Simulation summary

InBi (P6_3/mmc) was studied in PBEsol, where its lattice constant a equals 4.244 Å, its lattice constant c equals 7.702 Å, its density equals 8.951 g/cm³, its mean distance to the nearest neighbour equals 3.116 Å and its shortest distance between two atoms equals 3.116 Å.

Within PBE+D3, a neutral Ga-on-Te antisite defect (site 2 of 2) in In5GaTe2Se4 (P3m1) (36-atom cell, from the pure elements) (remark: doubtful: it includes the strain energy of another functional's geometry) is found to have a formation energy of 1.70 eV.